crystal & space group & system & method & remark & result \\
\hline
tantalum digermanide (TaGe$_2$) & P6$_2$22 & (0001) surface & r2SCAN & on (0001), next to Ta & activation barrier E$_a$ for H$_2$(ads) dissociation calculated with the r2SCAN functional 0.31 eV; r2SCAN transition-state energy for H$_2$ dissociation -0.31 eV; DFT-r2SCAN energy of side-by-side H$_2$ dissociation products -0.41 eV \\
LaNiSn$_2$ & Cmcm & (131) surface & r2SCAN & on (131), next to Ni & activation barrier E$_a$ for H$_2$(ads) dissociation calculated with the r2SCAN functional 0.20 eV; r2SCAN transition-state energy for H$_2$ dissociation -0.14 eV \\
N$_3$O$_2$Zr$_8$ & R-3m & (01-12) surface & r2SCAN & on the Zr2N side of (01−12), next to Zr & activation barrier E$_a$ for H$_2$(ads) dissociation calculated with the r2SCAN functional 0.12 eV; r2SCAN transition-state energy for H$_2$ dissociation -0.09 eV; DFT-r2SCAN energy of side-by-side H$_2$ dissociation products -1.74 eV \\
SrCaSi & Pnma & (001) surface & r2SCAN & on (001), nearest to Sr & activation barrier E$_a$ for H$_2$(ads) dissociation calculated with the r2SCAN functional 0.09 eV; r2SCAN E$_{act}$ for surface dissociation of H$_2$ (gas-phase initial state) 0.018 eV; r2SCAN transition-state energy for H$_2$ dissociation 0.02 eV \\
GaGd$_3$O$_6$ & Cmc2$_1$ & (110) surface & r2SCAN & on (110), next to Gd and O & activation barrier E$_a$ for H$_2$(ads) dissociation calculated with the r2SCAN functional 0.47 eV; r2SCAN E$_{act}$ for surface dissociation of H$_2$ (gas-phase initial state) 0.343 eV; DFT-r2SCAN energy of side-by-side H$_2$ dissociation products -0.10 eV; r2SCAN transition-state energy for H$_2$ dissociation 0.34 eV \\
Te$_4$V$_5$ & C2/m & (20-1) surface & r2SCAN & on (20−1), next to V & activation barrier E$_a$ for H$_2$(ads) dissociation calculated with the r2SCAN functional 1.98 eV; r2SCAN E$_{act}$ for surface dissociation of H$_2$ (gas-phase initial state) 1.72 eV; DFT-r2SCAN energy of side-by-side H$_2$ dissociation products 1.61 eV; r2SCAN transition-state energy for H$_2$ dissociation 1.72 eV \\
BaO$_6$V$_3$ & Immm & (110) surface & r2SCAN & on (110), next to Ba, O and V & activation barrier E$_a$ for H$_2$(ads) dissociation calculated with the r2SCAN functional 0.77 eV; r2SCAN E$_{act}$ for surface dissociation of H$_2$ (gas-phase initial state) 0.683 eV; r2SCAN transition-state energy for H$_2$ dissociation 0.68 eV \\
MgN$_4$Ti$_3$ & Cmmm & (201) surface & r2SCAN & on (201), next to N and Ti & activation barrier E$_a$ for H$_2$(ads) dissociation calculated with the r2SCAN functional 0.69 eV; r2SCAN E$_{act}$ for surface dissociation of H$_2$ (gas-phase initial state) 0.622 eV; DFT-r2SCAN energy of side-by-side H$_2$ dissociation products 0.39 eV; r2SCAN transition-state energy for H$_2$ dissociation 0.62 eV \\
CaNb3O6 & Immm & (101) surface & r2SCAN & on (101), next to Nb & activation barrier E$_a$ for H$_2$(ads) dissociation calculated with the r2SCAN functional 0.57 eV; r2SCAN E$_{act}$ for surface dissociation of H$_2$ (gas-phase initial state) 0.489 eV; DFT-r2SCAN energy of side-by-side H$_2$ dissociation products -0.44 eV; r2SCAN transition-state energy for H$_2$ dissociation 0.49 eV \\
Sc3ZnO & Pm-3m & (100) surface & r2SCAN & on the Sc2O side of (100), next to Sc & activation barrier E$_a$ for H$_2$(ads) dissociation calculated with the r2SCAN functional 0.25 eV; DFT-r2SCAN energy of side-by-side H$_2$ dissociation products -1.81 eV; r2SCAN transition-state energy for H$_2$ dissociation -0.14 eV \\
wurtzite ZnS & P63mc & (11-20) surface & r2SCAN & on (11−20), next to S and Zn & activation barrier E$_a$ for H$_2$(ads) dissociation calculated with the r2SCAN functional 1.18 eV; r2SCAN E$_{act}$ for surface dissociation of H$_2$ (gas-phase initial state) 1.126 eV; DFT-r2SCAN energy of side-by-side H$_2$ dissociation products 0.91 eV; r2SCAN transition-state energy for H$_2$ dissociation 1.13 eV \\
Bi$_2$Mg$_2$Yb & P-3m1 & (11-21) surface & r2SCAN & on (11−21), next to Bi, Mg and Yb & activation barrier E$_a$ for H$_2$(ads) dissociation calculated with the r2SCAN functional 0.44 eV; r2SCAN E$_{act}$ for surface dissociation of H$_2$ (gas-phase initial state) 0.285 eV; DFT-r2SCAN energy of side-by-side H$_2$ dissociation products -0.66 eV; r2SCAN transition-state energy for H$_2$ dissociation 0.28 eV \\
S$_2$SeZn$_3$ & Cc & (010) surface & r2SCAN & on (010), next to Se and Zn & activation barrier E$_a$ for H$_2$(ads) dissociation calculated with the r2SCAN functional 1.18 eV; r2SCAN E$_{act}$ for surface dissociation of H$_2$ (gas-phase initial state) 1.123 eV; DFT-r2SCAN energy of side-by-side H$_2$ dissociation products 1.02 eV; r2SCAN transition-state energy for H$_2$ dissociation 1.12 eV \\
BiCa$_6$O$_8$ & Fm-3m & (100) surface & r2SCAN & on the Ca4O3 side of (100), nearest to Ca and O & activation barrier E$_a$ for H$_2$(ads) dissociation calculated with the r2SCAN functional 0.39 eV; r2SCAN E$_{act}$ for surface dissociation of H$_2$ (gas-phase initial state) 0.311 eV; r2SCAN transition-state energy for H$_2$ dissociation 0.31 eV \\
As$_2$BaCu$_4$ & R-3m & (0001) surface & r2SCAN & on (0001), next to Ba and Cu & activation barrier E$_a$ for H$_2$(ads) dissociation calculated with the r2SCAN functional 0.51 eV; r2SCAN E$_{act}$ for surface dissociation of H$_2$ (gas-phase initial state) 0.447 eV; DFT-r2SCAN energy of side-by-side H$_2$ dissociation products -0.38 eV; r2SCAN transition-state energy for H$_2$ dissociation 0.45 eV \\
Co$_3$Zr$_7$ & P6$_3$mc & (10-10) surface & r2SCAN & on (10−10), nearest to Zr & activation barrier E$_a$ for H$_2$(ads) dissociation calculated with the r2SCAN functional 0.03 eV; r2SCAN transition-state energy for H$_2$ dissociation -0.27 eV \\
AgCr$_5$S$_8$ & P2$_1$/m & (001) surface & r2SCAN & on (001), next to Ag and S & activation barrier E$_a$ for H$_2$(ads) dissociation calculated with the r2SCAN functional 1.20 eV; r2SCAN E$_{act}$ for surface dissociation of H$_2$ (gas-phase initial state) 0.912 eV; DFT-r2SCAN energy of side-by-side H$_2$ dissociation products 0.87 eV; r2SCAN transition-state energy for H$_2$ dissociation 0.91 eV \\
Ag$_2$CdSSe$_3$Sn & Cm & (010) surface & r2SCAN & on (010), next to Cd and Se & activation barrier E$_a$ for H$_2$(ads) dissociation calculated with the r2SCAN functional 0.97 eV; r2SCAN E$_{act}$ for surface dissociation of H$_2$ (gas-phase initial state) 0.888 eV; r2SCAN transition-state energy for H$_2$ dissociation 0.89 eV \\
YNiSi & Pnma & (101) surface & r2SCAN & on (101), next to Y & activation barrier E$_a$ for H$_2$(ads) dissociation calculated with the r2SCAN functional 0.10 eV; r2SCAN transition-state energy for H$_2$ dissociation -0.07 eV \\
AsSSc$_2$ & R-3m & (10-14) surface & r2SCAN & on (10−14), next to Sc & activation barrier E$_a$ for H$_2$(ads) dissociation calculated with the r2SCAN functional 1.59 eV; r2SCAN E$_{act}$ for surface dissociation of H$_2$ (gas-phase initial state) 1.41 eV; DFT-r2SCAN energy of side-by-side H$_2$ dissociation products 1.06 eV; r2SCAN transition-state energy for H$_2$ dissociation 1.41 eV \\
GeIrSc & Pnma & (101) surface & r2SCAN & on (101), next to Ir and Sc & activation barrier E$_a$ for H$_2$(ads) dissociation calculated with the r2SCAN functional 0.09 eV; r2SCAN transition-state energy for H$_2$ dissociation -0.14 eV \\
Ni$_4$SiZn$_3$ & P4/mmm & (104) surface & r2SCAN & on (104), next to Ni & activation barrier E$_a$ for H$_2$(ads) dissociation calculated with the r2SCAN functional 0.06 eV; DFT-r2SCAN energy of side-by-side H$_2$ dissociation products -1.23 eV; r2SCAN transition-state energy for H$_2$ dissociation -0.33 eV \\
LiO$_5$Sc$_4$ & I4/m & (001) surface & r2SCAN & on (001), next to Sc & activation barrier E$_a$ for H$_2$(ads) dissociation calculated with the r2SCAN functional 0.05 eV; DFT-r2SCAN energy of side-by-side H$_2$ dissociation products -1.35 eV; r2SCAN transition-state energy for H$_2$ dissociation -0.03 eV \\
AsCdInS & R3m & (11-20) surface & r2SCAN & on (11−20), next to As and In & activation barrier E$_a$ for H$_2$(ads) dissociation calculated with the r2SCAN functional 1.09 eV; r2SCAN E$_{act}$ for surface dissociation of H$_2$ (gas-phase initial state) 1.038 eV; DFT-r2SCAN energy of side-by-side H$_2$ dissociation products 0.06 eV; r2SCAN transition-state energy for H$_2$ dissociation 1.04 eV \\